DFT results

AlIrMgTi (F-43m) / DFT (LDA) / Hill-averaged shear modulus GH: 79.58 GPa / polycrystalline Young's modulus (Hill): 206.4 GPa / C11: 220.5 GPa / C12: 143.6 GPa / C44: 129.0 GPa
AgAu3Cu3In (P-6m2), pressurized to 9 GPa / DFT-HSE06 / calculated energy band gap: 0.00 eV
Ag2Co4TiW (P-4m2) / LDA (VWN) / density of electronic states g(E) within roughly 0.2 eV on either side of the Fermi level: 0.432 states/eV per atom
PbCu3S2Se2 (Fmm2) / DFT (LDA) (remark: doubtful: it includes the strain energy of another functional's geometry) / heat of formation: -0.28 eV/atom
Ga2MgTe4 (I422) / DFT (LDA) / density of electronic states g(E) within roughly 0.2 eV on either side of the Fermi level: 0.113 states/eV per atom
C7H5N (benzonitrile) (Pc) / HISS+SOC / calculated energy band gap: 4.86 eV
Cu4GeNi2O10Si (Cm), +0.75% axial strain in the [001] direction / DFT-r2SCAN (remark: doubtful: two programs disagree under PBEsol) / net magnetic moment μ: 0.44 μ_B/atom
AgCuK2Te2 (P-6m2) / r2SCAN50 / calculated energy band gap: 3.75 eV